{"formula": "monoclinic HfO2", "sg": "P21/c", "case": "interstitial tungsten atom, -1 charge state, S = 1/2, symmetry close to C1", "xc": "HSE06", "net spin on all the Hf atoms [electrons]": 0.03, "net spin on all the O atoms [electrons]": 0.25, "net spin on all the W atoms [electrons]": 0.72}